Ag2CuPTe4 in I-4, Pd substituting for Ag (site 2 of 2), 1 in 8 | r²SCAN | calculated HOMO-LUMO gap 0.000 eV
tetragonal PdCa$_3$Ba in I4mm, No. 107, point defect Ni$_{\mathrm{Pd}}$, 1-in-5 replacement | HSE | calculated HOMO-LUMO gap 0.000 eV
1T-HfSe2 in P-3m1, Ni substituting for Hf, 1 in 18 | LDA | calculated HOMO-LUMO gap 0.042 eV
trigonal InSiTe$_3$ in P$\bar{3}$1m, No. 162, point defect Cu$_{\mathrm{In}}$, 1-in-6 replacement | LDA | calculated HOMO-LUMO gap 0.000 eV
monoclinic ZnHg$_6$Se$_3$Te$_4$ in Cm, No. 8, neutral point defect Se$_{\mathrm{Te}}$ (site 2 of 4), 42-atom supercell | HISS+SOC | calculated HOMO-LUMO gap 0.094 eV
In3Ga4P5As2 in Cm, neutral F interstitial, 42-atom cell | vdW-DF-cx | calculated HOMO-LUMO gap 0.000 eV
monoclinic Ga$_4$As$_3$Sb in Cm, No. 8, point defect Si$_{\mathrm{Ga}}$ (site 3 of 8), 1-in-24 replacement | TM | calculated HOMO-LUMO gap 0.000 eV
stannite HgCu$_2$GeS$_4$ in I$\bar{4}$2m, No. 121, point defect Cd$_{\mathrm{Cu}}$, 1-in-8 replacement | GGA-PBEsol | calculated HOMO-LUMO gap 0.000 eV
monoclinic CdCu$_2$GeS$_2$Te$_2$ in C2, No. 5 | GGA-PBEsol | calculated HOMO-LUMO gap 0.113 eV
orthorhombic Ga$_2$InAs$_3$ in Pmm2, No. 25 | LDA | calculated HOMO-LUMO gap 0.035 eV
anti-ReO3 copper nitride, point defect F$_{\mathrm{N}}$, 1-in-8 replacement | GGA-PBEsol | calculated HOMO-LUMO gap 0.151 eV
trigonal FeSrO$_6$I in P312, No. 149, neutral point defect v$_{\mathrm{O}}$, 27-atom supercell | HSE (remark: not the ground state) | calculated HOMO-LUMO gap 2.714 eV